HSE06 on r2SCAN geometries gives an In atom (bonded to 5 O at 1.99 to 2.35 Å) in low-density amorphous structure of InGaZnO$_4$ at 5.24 grams per cubic centimetre (melt-quench model no. 4, without defects) (remark: such values missed their lab check, which had only other elements; a learned potential made the glass; the sign means little, as η is near 1) a quadrupole coupling C_Q of ¹¹⁵In of -235 MHz.